Simulation summary

crystal	space group	system	functional	result
Sc4PdNi2Cu	R-3m	+3% shear, axes [0001] and [1-100]	r2SCAN meta-GGA	density of states within about 0.2 eV of the Fermi energy 0.628 states/eV per atom; strain-induced change in total energy 2.273 meV atom⁻¹; τ 1.444 GPa
CaMgAu2In2	P-3m1	fixed SrMgAu2In2 cell	OFR2	density of states within about 0.2 eV of the Fermi energy 0.371 states/eV per atom
Nb3Co2Cu	P-3m1	under uniaxial strain of +2% in the [11-20] direction	AM05	density of states within about 0.2 eV of the Fermi energy 0.877 states/eV per atom; strain-induced change in total energy 3.466 meV atom⁻¹; longitudinal stress in uniaxial tension (+) or compression (−) 4.011 GPa
BaRu2Sb2	I4/mmm	-	DFT (PBEsol)	density of states within about 0.2 eV of the Fermi energy 0.386 states/eV per atom